First-principles data

- Mo_5 on F-terminated TiN(111), F filling every site of the next N layer, lowest-energy 3D or upright configuration: r2SCAN+rVV10 (remark: an idealized termination) minimum Mo-Mo interatomic distance in the cluster 2.21 Å, minimum distance to surface F atoms 2.20 Å, cluster charge by Bader (QTAIM) partitioning 0.98 e, total Hirshfeld spin moment of the cluster 1.0 μB, adhesion energy of the cluster to the support, without cluster relaxation energy (positive = attractive) 1.99 eV
- a 5-atom Mo cluster on α-cristobalite SiO2(101) with 4.9 NH2 per nm², lowest flat-lying form: r2SCAN+rVV10 (remark: may include a change of the surface itself; the surface is metastable, as it has a lower form) minimum Mo-Mo interatomic distance in the cluster 2.12 Å, minimum distance to surface N atoms 2.23 Å, cluster charge by Bader (QTAIM) partitioning 0.21 e, total Hirshfeld spin moment of the cluster 0.0 μB, adhesion energy of the cluster to the support, without cluster relaxation energy (positive = attractive) 3.23 eV